Computed values

Within rev-vdW-DF2, Mo(110) with adsorbed NH2 and no other surface species or termination layer (undissociated, 0.89 molecules/nm²) is found to have a shortest N(adsorbate)-Mo(surface) bond length of 2.17 Å.